Simulation summary

| Crystal | Symmetry | Functional | Result |
|---|---|---|---|
| Ca2Ge3O8 | No. 12 | r²SCAN+U | four-phonon scattering fraction for heat-carrying modes at 300 K from the Boltzmann transport equation with r2SCAN+U 5.8 %; r2SCAN+U lattice thermal conductivity at 300 K for a grain size of 50 nm, normalized to the bulk value 53.9 % |
| Cu2Zn3(AsO4)4 | P1 | r²SCAN+U | four-phonon scattering fraction for heat-carrying modes at 300 K from the Boltzmann transport equation with r2SCAN+U 19.8 % |